Computed values

HSE06 gives a neutral Nb vacancy (site 1 of 4) in Hf2Nb4CN5 [P3m1] (48-atom cell, from the pure elements) (remark: doubtful: it includes the strain energy of another functional's geometry) an E<sub>f</sub> of 4.7 eV. HSE06 predicts that a neutral vanadium vacancy (Vac<sub>V</sub>) (next to 8 Ru and 6 V) in Ru6 Si1 V5 [Cmmm] (supercell size: 36 atoms, reference: pure elements) (remark: doubtful: it includes the strain energy of another functional's geometry) has an E<sub>f</sub> of 0.9 eV. MACE-MPA-0+D3(BJ) (machine-learned potential) gives a neutral K vacancy (V<sub>K</sub>) (site 1 of 2) in Bi1 K3 Nb2 O9 [P-3m1] (supercell size: 30 atoms, reference: pure elements) an E<sub>f</sub> of 4.7 eV. PBEsol gives a neutral Ag vacancy (V<sub>Ag</sub>) (site 2 of 7) in Ag14 Ga1 Sn1 [Amm2] (supercell size: 32 atoms, reference: pure elements) an E<sub>f</sub> of 1.1 eV. AM05 predicts that a neutral Rh vacancy (V<sub>Rh</sub>) (5-fold site) in La1 P2 Rh2 [P4/nmm] (supercell size: 40 atoms, reference: pure elements) (remark: doubtful: it includes the strain energy of another functional's geometry) has an E<sub>f</sub> of 2.4 eV. HSE06 gives a neutral Pt-on-Se antisite defect (Pt<sub>Se</sub>) (next to 3 Pt) in Pt2 S2 Se4 Sn1 [C2/m] (supercell size: 27 atoms, reference: pure elements) (remark: doubtful: it includes the strain energy of another functional's geometry) an E<sub>f</sub> of 1.4 eV. r2SCAN predicts that a neutral In vacancy in In2GaAl3Sb6 [P-4m2] (24-atom cell, from the pure elements) has an E<sub>f</sub> of 3.0 eV. AM05 gives a neutral Cd-on-Mg antisite in MgCdZnO3 [C2/m] (36-atom cell, from the pure elements) (remark: doubtful: it includes the strain energy of another functional's geometry) an E<sub>f</sub> of 3.4 eV. PBEsol gives a neutral interstitial He atom (He<sub>i</sub>) in beta-Hg [I4/mmm] (supercell size: 32 atoms, reference: pure elements) an E<sub>f</sub> of 0.7 eV. PBEsol predicts that a neutral Ti vacancy (V<sub>Ti</sub>) (site 4 of 5) in In1 Sn3 Ti12 [Pmmm] (supercell size: 32 atoms, reference: pure elements) has an E<sub>f</sub> of 1.9 eV. PBEsol predicts that a neutral Se-on-As antisite defect (Se<sub>As</sub>) (site 2 of 2) in As2 Bi1 Se1 Y4 [P2/m] (supercell size: 32 atoms, reference: pure elements) has an E<sub>f</sub> of -0.5 eV. mBEEF gives a neutral S vacancy (V<sub>S</sub>) (site 1 of 4) in Hg1 S3 Zn2 [R3] (supercell size: 24 atoms, reference: pure elements) (remark: doubtful: it includes the strain energy of another functional's geometry) an E<sub>f</sub> of 1.6 eV. PET-OMat-S (machine-learned potential) gives a neutral Se vacancy (site 1 of 4) in Pt4S3Se4Te [Cm] (24-atom cell, from the pure elements) (remark: doubtful: it includes the strain energy of another functional's geometry) an E<sub>f</sub> of 1.1 eV. rev-vdW-DF2 predicts that a neutral S vacancy (V<sub>S</sub>) (site 1 of 2) in Ag1 Au1 S2 [P2<sub>1</sub>/c] (supercell size: 32 atoms, reference: pure elements) (remark: doubtful: it includes the strain energy of another functional's geometry) has an E<sub>f</sub> of 1.9 eV. r²SCAN+D4 gives a neutral interstitial H atom (H<sub>i</sub>) in Al5 P2 Sb3 [Imm2] (supercell size: 30 atoms, reference: pure elements) (remark: doubtful: it includes the strain energy of another functional's geometry) an E<sub>f</sub> of 1.4 eV. PBEsol predicts that a neutral interstitial H atom (H<sub>i</sub>) in Al1 Pt5 [P-62m] (36-atom supercell, Al-rich conditions) has an E<sub>f</sub> of 0.5 eV. r²SCAN+rVV10+SOC gives a neutral Nb-on-Ta antisite in Ta2Nb4CN5 [P-6m2] (48-atom cell, from the pure elements) (remark: doubtful: it includes the strain energy of another functional's geometry) an E<sub>f</sub> of 0.0 eV. PBEsol predicts that a neutral O vacancy (site 1 of 3) in RhPO5 [C2/c] (28-atom cell, from the pure elements) (remark: doubtful) has an E<sub>f</sub> of 1.2 eV. SOGGA gives a neutral Ag vacancy (V<sub>Ag</sub>) (site 3 of 3) in Ag5 Ga4 Zn2 [P-1] (supercell size: 33 atoms, reference: pure elements) (remark: doubtful: it includes the strain energy of another functional's geometry) an E<sub>f</sub> of 0.9 eV. r2SCAN predicts that a neutral Co-on-Fe antisite defect (Co<sub>Fe</sub>) in Co2 Fe1 [P4/mmm] (24-atom supercell, Fe-rich conditions) has an E<sub>f</sub> of 0.6 eV. PBEsol gives a neutral O vacancy (V<sub>O</sub>) in Ba1 Li3 O12 Ta4 [Im-3] (supercell size: 40 atoms, reference: pure elements) an E<sub>f</sub> of 6.6 eV. PBEsol gives a neutral interstitial H atom (H<sub>i</sub>) in As1 O6 Sb1 Sr1 [P312] (supercell size: 27 atoms, reference: pure elements) an E<sub>f</sub> of 0.9 eV. r2SCAN predicts that a neutral Hg vacancy in MgCd2HgSe4 [Pmm2] (32-atom cell, from the pure elements) has an E<sub>f</sub> of 2.9 eV. r2SCAN predicts that a neutral vanadium vacancy (Vac<sub>V</sub>) in O4 V1 Zr1 [P2/c] (supercell size: 24 atoms, reference: pure elements) has an E<sub>f</sub> of 9.3 eV. HSE06 predicts that a neutral interstitial O atom (O<sub>i</sub>) in Cu1 Nb3 [P4/nmm] (32-atom supercell, Cu-rich conditions) (remark: doubtful: it includes the strain energy of another functional's geometry) has an E<sub>f</sub> of -3.3 eV. optB88-vdW predicts that a neutral N vacancy (V<sub>N</sub>) (site 5 of 6) in As1 B5 Ga2 N6 [Cm] (supercell size: 42 atoms, reference: pure elements) (remark: doubtful: it includes the strain energy of another functional's geometry) has an E<sub>f</sub> of 2.7 eV. PET-OMat-S (machine-learned potential) predicts that a neutral Mn vacancy (V<sub>Mn</sub>) in B2 Fe1 Mn2 [P4/mbm] (supercell size: 40 atoms, reference: pure elements) has an E<sub>f</sub> of 2.7 eV. SevenNet-0 (machine-learned potential) gives a neutral Te-on-Sb antisite defect (Te<sub>Sb</sub>) in Sb1 Te1 Y2 [R-3m] (supercell size: 28 atoms, reference: pure elements) an E<sub>f</sub> of -0.2 eV. optPBE-vdW predicts that a neutral Hf vacancy (V<sub>Hf</sub>) (next to 2 B and 3 N) in B1 Hf4 N2 [Cmcm] (supercell size: 42 atoms, reference: pure elements) (remark: doubtful: it includes the strain energy of another functional's geometry) has an E<sub>f</sub> of 3.4 eV. LDA predicts that a neutral In-on-Y antisite in YIn3N4 [Pm-3m] (32-atom cell, from the pure elements) (remark: doubtful: it includes the strain energy of another functional's geometry) has an E<sub>f</sub> of 3.8 eV. SCAN predicts that a neutral As vacancy (V<sub>As</sub>) (next to 4 Al) in Al5 As2 In1 N4 [R3] (supercell size: 48 atoms, reference: pure elements) (remark: doubtful: it includes the strain energy of another functional's geometry) has an E<sub>f</sub> of 3.3 eV. WC predicts that a neutral Ru vacancy (V<sub>Ru</sub>) in La2 Pd1 Ru1 [Fm-3m] (supercell size: 32 atoms, reference: pure elements) (remark: doubtful: it includes the strain energy of another functional's geometry) has an E<sub>f</sub> of 0.0 eV.